DFT results

Formula	Symmetry	System	Method	Remark	Result
Mg6Zn2NiO9	P-3m1	temperature: 300, grain: 20	r²SCAN	without scattering by spins	lattice thermal conductivity in its best direction at 300 K by the Boltzmann equation in r2SCAN 13.29 W/(m K); mean lattice thermal conductivity with one isotope of each element at 300 K by the Boltzmann equation in r2SCAN 11.67 W/(m K); lattice thermal conductivity along a at 300 K by the Boltzmann equation in r2SCAN 13.29 W/(m K); lattice thermal conductivity along b at 300 K by the Boltzmann equation in r2SCAN 13.29 W/(m K); lattice thermal conductivity along c at 300 K by the Boltzmann equation in r2SCAN 6.82 W/(m K)
3C-SiC	F-43m	-	r²SCAN	-	lattice thermal conductivity in its best direction at 300 K by the Boltzmann equation in r2SCAN 491.53 W/(m K)
PdBr2	Pnnm	temperature: 300	r2SCAN+rVV10	-	lattice thermal conductivity in its best direction at 300 K by the Boltzmann equation in r2SCAN 6.85 W/(m K); mean lattice thermal conductivity with one isotope of each element at 300 K by the Boltzmann equation in r2SCAN 2.66 W/(m K); share of the heat-carrying phonons' scattering that is by four-phonon collisions at 300 K by the Boltzmann equation in r2SCAN 21.5 %; free path beyond which half of the heat is carried at 300 K by the Boltzmann equation in r2SCAN 10.3 nm; lattice thermal conductivity along a at 300 K by the Boltzmann equation in r2SCAN 0.59 W/(m K); lattice thermal conductivity along b at 300 K by the Boltzmann equation in r2SCAN 0.47 W/(m K)
Cu$_{2}$S$_{2}$Se$_{2}$SnZn	Fmm2	-	r²SCAN	-	lattice thermal conductivity in its best direction at 300 K by the Boltzmann equation in r2SCAN 8.19 W/(m K)